Computed values

When Cr5Te6 (P-31c, trigonal) is calculated with DFT-r2SCAN, the unsigned on-site spin magnetic moment (Te, w/ SOC) is 0.19 Bohr magnetons and the net μ_spin (SOC) is 18.05 μB per formula unit. We ran DFT-r2SCAN on GaCdTlF6 (Imma, orthorhombic) and found that its energy above the convex hull is 27 meV atom⁻¹, its E_coh per atom is 3.81 eV/atom, its mass density is 6.02 g/cm^3 and its formation energy E_f calculated with spin–orbit coupling (SOC) is -2.538 eV/atom. We ran DFT-r2SCAN on ZnRhZr2 (P4/mmm, tetragonal) and found that its enthalpy of formation is -0.55 eV/atom. We ran DFT-r2SCAN on RhMgCuF6 (P42nm, tetragonal) and found that its volume is 11.8 Å^3/atom.